CoB<sub>2</sub>O<sub>4</sub> in P2<sub>1</sub>/c
functional: r2SCAN+U
volume: 9 Å^3/atom

ilmenite-type MnMgO<sub>3</sub>
functional: DFT-PBE
net spin moment: 0.0 Bohr magnetons per atom